{"compound": "ZnHgTi2O4Cl4", "system": "nanosheet", "method": "HSE06 hybrid DFT", "remark": "doubtful: it includes the strain energy of another functional's geometry", "enthalpy of mixing from the two-dimensional end members ZnTiO2Cl2 and HgTiO2Cl2 of the same structure type [meV atom⁻¹]": 5.443}